crystal & space group & case & method & strain energy per atom [meV atom⁻¹] & average in-plane normal stress (+ tensile, − compressive) [GPa] \\
\hline
Ba$_{3}$O$_{9}$SnTi$_{2}$ & P4/mmm & -1% biaxial strain in the (100) plane & CHGNet 0.3.0 (machine-learned potential) & 2.536 & -2.906 \\